DFT results

formula, space group, case, theory, cell volume per atom [Å^3/atom]
Cd3F2Br2Cl2, Fmmm, +2% uniaxial strain along [010], r²SCAN, 28.9